{"compound": "H2S adsorbed on the clean La2O3(0001) surface of the hexagonal phase", "system": "coverage 0.83 per nm², reacted: split into SH (on La) and H (on O), 1 S-H bond opened", "method": "rev-vdW-DF2//r2SCAN+rVV10", "remark": "not checked against measurements; other products may be lower", "reactive adsorption energy from the gas (negative if exothermic) [eV]": -1.08}
{"compound": "hexafluorobutadiene adsorbed on AlN(0001), with NH2 on three in four of the top Al atoms and NH3 on the rest", "system": "coverage 1.00 per nm², reacted: split into C4HF5 (with H from the surface, on N) and F (unbound), 1 C-F bond opened", "method": "ωB97M-V//r2SCAN+rVV10", "remark": "not checked against measurements; the slab has an unscreened polarization field; other products may be lower", "reactive adsorption energy from the gas (negative if exothermic) [eV]": -2.46}
{"compound": "ZnEt2 adsorbed on bare Co(0001)", "system": "coverage 0.68 per nm², reacted: split into ZnC2H5 (on Co) and C2H5 (on Co), 1 Zn-C bond opened", "method": "rev-vdW-DF2", "remark": "the same calculation in r2SCAN+rVV10 missed its lab check; other products may be lower", "reactive adsorption energy from the gas (negative if exothermic) [eV]": -1.95}
{"compound": "acetic acid adsorbed on hydroxylated monoclinic HfO2(-111), with 2.3 terminal OH and 2.3 bridging OH per nm²", "system": "coverage 0.76 per nm², reacted: split into C2H3O2 (on Hf) and H (on O), 1 O-H bond opened", "method": "RPBE-D3//r2SCAN+rVV10", "remark": "not checked against measurements; other products may be lower", "reactive adsorption energy from the gas (negative if exothermic) [eV]": -1.94}
{"compound": "In(NMe2)3 adsorbed on α-cristobalite SiO2(101) with 4.9 single silanols per nm²", "system": "coverage 0.61 per nm², reacted: InC6H20N3 (with H2 from the surface, on O)", "method": "HSE06-D3//r2SCAN+rVV10", "remark": "the same calculation in r2SCAN+rVV10 missed its lab check; counts from the monomer, though the vapour can be largely dimers", "reactive adsorption energy from the gas (negative if exothermic) [eV]": -3.69}
{"compound": "Mo(NtBu)2(NMe2)2 adsorbed on bare RuO2(110)", "system": "coverage 0.85 per nm², reacted: split into MoC10H24N3 (on O and Ru) and C2H6N (on Ru), 1 Mo-N bond opened", "method": "vdW-DF2", "remark": "the same calculation in r2SCAN+rVV10 missed its lab check; other products may be lower", "reactive adsorption energy from the gas (negative if exothermic) [eV]": -3.39}
{"compound": "Cl2 adsorbed on bare Ta(110)", "system": "coverage 0.81 per nm², reacted: split into 2 × Cl (on Ta), 1 Cl-Cl bond opened", "method": "rev-vdW-DF2", "remark": "the same calculation in r2SCAN+rVV10 missed its lab check", "reactive adsorption energy from the gas (negative if exothermic) [eV]": -6.66}
{"compound": "SiH4 adsorbed on the clean α-Al2O3(0001) surface", "system": "coverage 0.73 per nm², reacted: split into SiH3 (on Al and O) and H (on Al), 1 Si-H bond opened", "method": "rev-vdW-DF2//r2SCAN+rVV10", "remark": "not checked against measurements; other products may be lower", "reactive adsorption energy from the gas (negative if exothermic) [eV]": -0.98}
{"compound": "hydroxylated rutile SnO2(110) with 4.7 terminal OH and 4.7 bridging OH per nm², with B2H6 adsorbed", "system": "coverage 0.78 per nm², reacted: split into 2 × BH2 (on O) and H2 (unbound), 4 B-H bonds opened and 1 H-H bond formed", "method": "rev-vdW-DF2//r2SCAN+rVV10", "remark": "not checked against measurements; electrons probably enter the slab's conduction band, so it's sensitive to the cell and method; depends on the slab's thickness; other products may be lower", "reactive adsorption energy from the gas (negative if exothermic) [eV]": -1.03}
{"compound": "TiCl4 on clean Ni(111)", "system": "coverage 1.20 per nm², reacted: split into TiCl3 (on Ni) and Cl (on Ni), 1 Ti-Cl bond opened", "method": "vdW-DF2", "remark": "the same calculation in r2SCAN+rVV10 missed its lab check; other products may be lower", "reactive adsorption energy from the gas (negative if exothermic) [eV]": -1.11}
{"compound": "XeF2 adsorbed on a freestanding MoS2 monolayer with one S vacancy per 16 top-layer S sites", "system": "coverage 0.72 per nm², reacted: split into Xe (unbound), F (on S) and F (on Mo), 2 Xe-F bonds opened", "method": "HSE06-D3//r2SCAN+rVV10", "remark": "not checked against measurements; other products may be lower", "reactive adsorption energy from the gas (negative if exothermic) [eV]": -3.36}
{"compound": "F/GaN(0001) (top Ga atoms 3/4 NH2, 1/4 NH3)", "system": "coverage 0.95 per nm², reacted: HF (with H from the surface, unbound)", "method": "ωB97M-V//r2SCAN+rVV10", "remark": "not checked against measurements; the slab has an unscreened polarization field; other products may be lower", "reactive adsorption energy from the gas (negative if exothermic) [eV]": -1.84}
{"compound": "MoCl5 on Ru(0001) precovered with 0.25 ML O in hcp sites, (2×2) cell", "system": "coverage 0.99 per nm², reacted: split into MoCl4 (on Ru) and Cl (on Ru), 1 Mo-Cl bond opened", "method": "rev-vdW-DF2", "remark": "not checked against measurements; other products may be lower", "reactive adsorption energy from the gas (negative if exothermic) [eV]": -4.65}
{"compound": "EtNH2 adsorbed on hydroxylated anatase TiO2(001), with 4.7 terminal OH per nm²", "system": "coverage 0.78 per nm², reacted: C2H8N (with H from the surface, unbound)", "method": "HSE06-D3//r2SCAN+rVV10", "remark": "not checked against measurements; the real surface's reconstruction is left out; other products may be lower", "reactive adsorption energy from the gas (negative if exothermic) [eV]": -1.28}
{"compound": "SnCl4 on TiN(111) with surface NH groups at full coverage in the next nitrogen lattice positions", "system": "coverage 1.08 per nm², reacted: split into SnCl3 (unbound) and Cl (on Ti), 1 Sn-Cl bond opened", "method": "vdW-DF2", "remark": "not checked against measurements; an idealized termination; other products may be lower", "reactive adsorption energy from the gas (negative if exothermic) [eV]": -3.28}
{"compound": "GaEt3 adsorbed on bare amorphous InGaZnO4", "system": "coverage 0.86 per nm², reacted: split into GaC4H10 (on O) and C2H5 (on Ga), 1 Ga-C bond opened", "method": "r2SCAN+rVV10", "remark": "not checked against measurements; one small patch, and a learned potential made the glass; other products may be lower", "reactive adsorption energy from the gas (negative if exothermic) [eV]": -2.92}
{"compound": "H2S on the clean diamond(100)-(2×1) surface with symmetric dimers", "system": "coverage 0.99 per nm², reacted: split into SH (on C) and H (on C), 1 S-H bond opened", "method": "HSE06-D3//r2SCAN+rVV10", "remark": "the same calculation in r2SCAN+rVV10 missed its lab check; other products may be lower", "reactive adsorption energy from the gas (negative if exothermic) [eV]": -2.97}
{"compound": "BCl3 on hydroxylated wz-ZnO(0001) with 5.6 nm⁻² bridging OH", "system": "coverage 0.92 per nm², reacted: split into BCl (on O) and 2 × Cl (on Zn), 2 B-Cl bonds opened", "method": "r2SCAN+rVV10", "remark": "not checked against measurements; the slab has an unscreened polarization field; other products may be lower", "reactive adsorption energy from the gas (negative if exothermic) [eV]": -5.19}
{"compound": "SiH2 on Ir(111) with one fcc-hollow O per four surface Ir atoms in a (2×2) arrangement", "system": "coverage 0.98 per nm², reacted: split into SiH (on Ir and O) and H (on Ir), 1 Si-H bond opened", "method": "r2SCAN+rVV10", "remark": "not checked against measurements; other products may be lower", "reactive adsorption energy from the gas (negative if exothermic) [eV]": -5.87}
{"compound": "O2 adsorbed on the clean, buckled-dimer Ge(100)-p(2×2) surface", "system": "coverage 0.78 per nm², reacted: split into 2 × O (on Ge), 1 O-O bond opened", "method": "HSE06-D3//r2SCAN+rVV10", "remark": "the same calculation in r2SCAN+rVV10 missed its lab check; other products may be lower", "reactive adsorption energy from the gas (negative if exothermic) [eV]": -4.87}
{"compound": "XeF2 adsorbed on bare Si0.5Ge0.5(100), with buckled dimers (p(2×2))", "system": "coverage 0.82 per nm², reacted: split into Xe (unbound) and 2 × F (on Si), 2 Xe-F bonds opened", "method": "HSE06-D3//r2SCAN+rVV10", "remark": "the same calculation in r2SCAN+rVV10 missed its lab check; one random arrangement of the alloy", "reactive adsorption energy from the gas (negative if exothermic) [eV]": -8.05}
{"compound": "atomic Cl adsorbed on 4H-SiC(0001), with one H on each top Si atom", "system": "coverage 1.02 per nm², reacted: HCl (with H from the surface, unbound)", "method": "r2SCAN+rVV10", "remark": "not checked against measurements; other products may be lower", "reactive adsorption energy from the gas (negative if exothermic) [eV]": -0.92}
{"compound": "adsorbed MoO2Cl2 on a bare β-Ga2O3 (010) surface", "system": "coverage 0.73 per nm², reacted: split into MoO2Cl (on Ga and O) and Cl (on Ga), 1 Mo-Cl bond opened", "method": "r2SCAN+rVV10", "remark": "not checked against measurements; the surface is metastable, as it has a lower form; other products may be lower", "reactive adsorption energy from the gas (negative if exothermic) [eV]": -4.30}
{"compound": "HF on the pristine bixbyite Y2O3 (111) surface", "system": "coverage 0.52 per nm², reacted: split into F (on Y) and H (on O), 1 F-H bond opened", "method": "HSE06-D3//r2SCAN+rVV10", "remark": "not checked against measurements", "reactive adsorption energy from the gas (negative if exothermic) [eV]": -2.92}